compound & symmetry & theory & field gradient's asymmetry (La) \\
\hline
HgLaFrTe3 & #63 & r2SCAN+rVV10 & 0.17 \\